First-principles data

Calculations on CaFe4V2O12 (P6_3/mmc) with r2SCAN+U yield a formation energy of -2.1 eV/atom.
Calculations on Mo4RuB4 (C2/m) with r²SCAN yield a formation energy of -0.4 eV/atom.
Calculations on GdIrO3 (P2_1/c) with r²SCAN yield a formation energy of -2.2 eV/atom.
With r²SCAN, we obtain for Ag4RuO5 (I4/m) a formation energy of -0.4 eV/atom.
Calculations on ZrSi3 (Pmma) with r²SCAN yield a formation energy of -0.2 eV/atom.
Calculations on InGe3N5 (Cc) with r²SCAN yield a formation energy of 0.0 eV/atom.
Calculations on Cu2Se3 (Cmc21) with r2SCAN+rVV10 yield a formation energy of -0.1 eV/atom.
Calculations on LaHfO2(AsO4) (P-1) (non-spin-polarized) with r2SCAN+rVV10 yield a formation energy of -3.0 eV/atom.
Calculations on GaAlBN3 (P21) with r²SCAN yield a formation energy of -1.1 eV/atom.
With r²SCAN, we obtain for Au2RuO6 (I4/mmm) a formation energy of -0.4 eV/atom.
Calculations on FeIr8 (I4/mmm) with r²SCAN yield a formation energy of 0.0 eV/atom.
With r2SCAN+rVV10, we obtain for Lu2HgSiO6 (P-1) a formation energy of -3.0 eV/atom.
With r2SCAN+U, we obtain for ErMg2ScO5 (P-1) (non-spin-polarized) a formation energy of -3.5 eV/atom.
Calculations on Ca2Pd3Ge (R-3m) with r²SCAN yield a formation energy of -0.8 eV/atom.
With r2SCAN+rVV10, we obtain for AgCuF3 (Pnma) a formation energy of -1.6 eV/atom.
Calculations on Ag2PtZrO5 (Pmn2_1) with r²SCAN yield a formation energy of -1.4 eV/atom.